First-principles data

Within DD-RSH-CAM, Cd on a lattice site in Si-I is found to have a d_min(Cd–Si), q = -2 of 2.46 angstrom and a cadmium displacement from the lattice site in the -2 charge state of 0.01 angstrom.
Cd replacing C in 3C-SiC (F4̄3m) was studied in r²SCAN (remark: this charge state isn't settled), where its d_min(Cd–Si), q = +2 equals 2.36 angstrom, its cadmium displacement from the lattice site in the +2 charge state equals 0.39 angstrom, its d_min(Cd–Si), q = +1 equals 2.29 angstrom, its cadmium displacement from the lattice site in the +1 charge state equals 0.01 angstrom, its d_min(Cd–Si), q = 0 equals 2.29 angstrom and its cadmium displacement from the lattice site in the 0 charge state equals 0.07 angstrom.
Cd replacing Ge in zinc-blende GeSi was studied in DD-RSH-CAM, where its d_min(Cd–Si), q = 0 equals 2.44 angstrom, its cadmium displacement from the lattice site in the 0 charge state equals 0.04 angstrom, its d_min(Cd–Si), q = -1 equals 2.45 angstrom, its cadmium displacement from the lattice site in the -1 charge state equals 0.02 angstrom, its d_min(Cd–Si), q = -2 equals 2.45 angstrom and its cadmium displacement from the lattice site in the -2 charge state equals 0.02 angstrom.